YRuSn3 [I4mm]
functional: r2SCAN
electron occupation of the 4d subshell per yttrium atom: 2.0
occupied Y 4d band centre relative to EF: -2.16 eV
electron occupation of the 4d subshell per ruthenium atom: 7.7
occupied Ru 4d band centre relative to EF: -2.25 eV
electron occupation of the 5s subshell per tin atom: 1.4
occupied Sn 5s band centre relative to EF: -7.56 eV

CsFeScS3 [Cmcm]
functional: r2SCAN
principal EFG component Vzz at the Cs site: 8.58 ×10²¹ V/m²
ηQ(Cs): 0.71
magnitude of the Cs quadrupole coupling constant: 0.711 MHz
maximum cesium nuclear quadrupole resonance (NQR) frequency: 0.144 MHz
principal EFG component Vzz at the Fe site: 14.4 ×10²¹ V/m²
ηQ(Fe): 0.33

Pd6HfLi [P4/mmm]
functional: r2SCAN
principal EFG component Vzz at the Li site: 0.03 ×10²¹ V/m²
principal EFG component Vzz at the Hf site: -3.43 ×10²¹ V/m²
ηQ(Hf): 0.00
magnitude of the Hf quadrupole coupling constant: 280 MHz
maximum hafnium nuclear quadrupole resonance (NQR) frequency: 60.0 MHz

Hf5PtZn4 [P4/mmm]
functional: r2SCAN
Hf–Zn nearest-neighbor distance: 2.83 Å
Hf–Pt nearest-neighbor distance: 2.84 Å

Mn2O3F [Amm2]
functional: HSE06
calculated minimum direct band gap: 2.33 eV

Sn4Mg2Sr [C2/c]
functional: r2SCAN
D(EF) with spin-orbit interaction: 0.39 per eV per atom

Tl6SI4 [P4/mnc]
functional: r²SCAN+rVV10
conduction-band effective mass: 0.28 mₑ

Rb2CuCrS4 [Fddd]
functional: HSE06
calculated minimum direct band gap: 1.45 eV

In3Pd12Mo [P4/mmm]
functional: r2SCAN
electron occupation of the 4d subshell per molybdenum atom: 5.0
occupied Mo 4d band centre relative to EF: -3.04 eV
electron occupation of the 4d subshell per palladium atom: 9.3
occupied Pd 4d band centre relative to EF: -2.76 eV
electron occupation of the 5s subshell per indium atom: 1.1
occupied In 5s band centre relative to EF: -5.92 eV

C17H18N2O [P-1]
functional: r²SCAN+rVV10
effective mass of holes in a direction inclined at 15° to [110]: 2.1 mₑ
effective mass of holes in a direction inclined at 21° to [1−10]: 5.2 mₑ
effective mass of holes in a direction inclined at 20° to [01−1]: 13 mₑ

Cs8Br4Cl3 [C2/m]
functional: r²SCAN+rVV10
mean Bader basin volume V_Bader of Cs: 44.2 Å³
mean Bader basin volume V_Bader of Br: 47.9 Å³
mean Bader basin volume V_Bader of Cl: 42.2 Å³

NaCaGeO3(OH) [P21]
functional: r2SCAN
principal EFG component Vzz at the Na site: 2.03 ×10²¹ V/m²
ηQ(Na): 0.45
magnitude of the Na quadrupole coupling constant: 5.10 MHz
maximum sodium nuclear quadrupole resonance (NQR) frequency: 2.63 MHz
principal EFG component Vzz at the Ca site: -1.66 ×10²¹ V/m²
ηQ(Ca): 0.41